DFT-HSE06 predicts that the tantalum-scandium pair (Ta_{Zr}–Sc_{Zr}) in monoclinic zirconium oxide (charge +1, spin 1/2, about C1 symmetry, nucleus: Zr with 7 O at 2.06 to 2.23 Å, 2.2 Å from the atom with the most spin) (remark: the isotropic part is numerically unsure by about 3 MHz; the isotropic part lacks core polarization) has a principal ⁹¹Zr hyperfine value (smallest in size) of 9.16 MHz, a principal ⁹¹Zr hyperfine value (middle in size) of 9.74 MHz and a principal ⁹¹Zr hyperfine value (largest in size) of 11.4 MHz.